DFT results

Calculations on an O atom (bonded to 1 Ga and 2 Zn at 1.80 to 1.97 Å) in amorphous InGaZnO4 of low density (4.75 g/cm³) (defect-free, quenched sample 4) with r²SCAN with semicore states (remark: such values missed their lab check; a learned potential made the glass) yield a ¹⁷O QCC (C_Q) of 4.65 MHz.